| formula | case | functional | remark | result |
|---|---|---|---|---|
| gaseous CoOBr2 | name: dibromooxocobalt | ωB97M-V//ωB97X-D3(BJ) | not checked against measurements | vertical electron affinity 4.12 eV |
| gas-phase electron-impact dissociative ionization Rh(NH2)3 + e⁻ → NH2⁺ + Rh(NH2)2 + 2e⁻ | - | B2GP-PLYP-D3(BJ)//ωB97X-D3(BJ) | not checked against measurements | thermochemical threshold energy at 0 K 14.13 eV |
| a-SiO2 with OH coverage of 4.1 nm⁻² | C atom (in a molecule with no bond to the surface; bonded to 2 O and C) of intact adsorbed acetic acid, coverage 0.69 × 10¹⁴ cm⁻² | r²SCAN on r²SCAN+rVV10 geometries | one small patch, and a learned potential made the glass; the surface is metastable, as it has a lower form | Bader charge of C (ground state) 1.56 e; Bader charge of C (with the core hole, counting its charge) 0.47 e; adsorbate's gain of Bader electrons with the core hole (which overstates the charge transfer) 0.10 |
| gas-phase electron-impact dissociative ionization e + ZrH2F2 → ZrHF2⁺ + H + 2e | - | PBE0-D3(BJ)//ωB97X-D3(BJ) | not checked against measurements | thermochemical threshold energy at 0 K 10.73 eV |
| bare Ru(0001) as against amorphous HfO2 with 6.7 × 10¹⁴ OH/cm² | initial uptake of bis(ethylcyclopentadienyl)ruthenium after the inhibitor acetylacetone (enol) (100 Pa; a layer with a one-molecule gap in each cell wherever it stays), 10 Pa precursor partial pressure | transition-state theory on optB88-vdW//r²SCAN+rVV10 (no better than guessing on published processes) | r2SCAN+rVV10 missed its lab check on sticking probabilities; first steps on ideal surfaces, not a film's selectivity; one patch of a glass that a learned potential made; this approach missed its lab check on selectivity; uptake on HfO2 is rough; uptake on Ru(0001) may be too high | log10 of the uptake rate on Ru(0001) over that on HfO2 (150 °C) 30.9; log10 of the uptake rate on Ru(0001) over that on HfO2 (250 °C) 25.5; log10 of the uptake rate on Ru(0001) over that on HfO2 (350 °C) 21.5 |
| O interstitial in amorphous Ga-Zn-O (Ga:Zn = 5:1) | site optimized at q = 0 to a peroxide unit, with Ga neighbors 1.93 and 1.95 Å from one O and 2.02 and 2.04 Å from the other | DD-PBE0 | a learned potential made the glass; not checked against measurements, and a related check on crystals missed; one site in one model; includes a lasting rearrangement of the glass | transition level below conduction band (0/-2) 2.34 eV; transition level above valence band (0/-2) 2.29 eV |
| bare Co(0001) | ordered monolayer of the thiol C4H10S (R-SH → RS* + ½ H2, R = butyl), 4.76 molecules per nm², 1 per cell | rev-vdW-DF2 | not checked against measurements | reaction energy per molecule (from the uncoated surface and the gas, negative if favourable) -1.97 eV; reaction energy per area (from the uncoated surface and the gas, negative if favourable) -9.4 eV/nm²; work function of the uncoated surface 5.22 eV |
| amorphous InGaZnO4 of low density (5.53 g/cm³) | O atom (bonded to 2 In and 1 Ga at 1.83 to 2.14 Å), defect-free, quenched sample 5 | r²SCAN with semicore states | such values missed their lab check; a learned potential made the glass | quadrupole coupling C_Q of ¹⁷O 3.78 MHz |
| a-HfO2 on a-Al2O3 | Hf atom (bonded to 4 O at 1.94 to 2.11 Å; 2.0 Å from the defect's centre; 0.7 Å into the amorphous HfO2 from the interface) at an O vacancy (charge 0; 1.0 Å into the amorphous Al2O3 from the interface) in a stack | r²SCAN ΔSCF on HSE06 geometries | atoms' shifts narrowly missed their lab check; one small model of the interface; the frozen core made Hf's shifts 21% too large in test molecules | core-level Hf 4f binding-energy shift (relative to the same atom without the defect) -0.57 eV |
| ZnEt2 adsorbed on Mo(110), with half a layer of O in threefold hollows (2×1) | coverage 0.89 per nm², reacted: split into ZnC2H5 (on Mo) and C2H5 (on Mo), 1 Zn-C bond opened | vdW-DF2 | not checked against measurements; other products may be lower | reactive adsorption energy from the gas (negative if exothermic) -1.03 eV |
| GaN | fluorine on the nitrogen site (F_{N}), spin-polarized, total moment 1 μB at charge state +1 and 0 μB at charge state 0 | HISS | one charge is never the lowest (negative U); such values missed their lab check | relaxation energy (charge +1, from the geometry of charge 0) 1.40 eV; Huang Rhys factor (charge +1, from the geometry of charge 0) 69; effective phonon energy (charge +1, along the +1/0 configuration coordinate) 19 meV; relaxation energy (charge 0, from the geometry of charge +1) 1.10 eV; Huang Rhys factor (charge 0, from the geometry of charge +1) 41; effective phonon energy (charge 0, along the +1/0 configuration coordinate) 24 meV |
| gas-phase dissociative ionization e⁻ + InMe(OSiH3) → InMe⁺ + SiH3O + 2 e⁻ | - | CCSD(T)//ωB97X-D3(BJ) | not checked against measurements | thermochemical threshold energy at 0 K 10.21 eV |
| bare Si(100) p(2×2) surface with tilted dimers | Si atom (in C2H6ClSi; bonded to 2 C and Cl, and to Si of the surface) of reacted SiMe2Cl2 (split into C2H6ClSi (on Si) and Cl (on Si)), coverage 0.85 × 10¹⁴ cm⁻² | r²SCAN+rVV10 | other products may be lower | bond length Si-C 1.86 Å; bond length Si-Cl 2.10 Å; bond length Si-Si (to the surface) 2.34 Å; height above the adsorbate-free surface's top heavy atom 1.9 Å |
| pristine Ge(100) with tilted dimers in a p(2×2) arrangement | AsH3 adsorbed, A = 1.28 nm² per cell | transition-state theory on HSE06-D3(BJ)//r²SCAN+rVV10 | not checked against measurements | Arrhenius activation energy of molecular desorption (250 °C) 0.85 eV; log10 of the rate constant of molecular desorption in s⁻¹ (150 °C) 5.0; log10 of the rate constant of molecular desorption in s⁻¹ (250 °C) 7.0; log10 of the rate constant of molecular desorption in s⁻¹ (350 °C) 8.3; log10 of the rate constant of molecular desorption in s⁻¹ (450 °C) 9.2 |
| one Au adatom on TiN(111) fully covered with NH at the bulk-continuation N sites | - | RPBE | the same calculation in r2SCAN+rVV10 missed its lab check on metal adatoms; an idealized termination | adsorption energy from the free atom (negative if bound) -1.132 eV |
| O vacancy near an interface of the Hf0.5Zr0.5O2/SiO2/Si(001) stack | 2.6 Å into the amorphous SiO2 from interface 3, the second interface of SiO2 with Hf0.5Zr0.5O2, at a site bonded to 1 Hf + 1 Si | DFT-HSE06 | one site in one model; shallow levels aren't counted | stable charge with the Fermi level at the VBM of Si 2 e; stable charge with the Fermi level at the CBM of Si 0.00 e |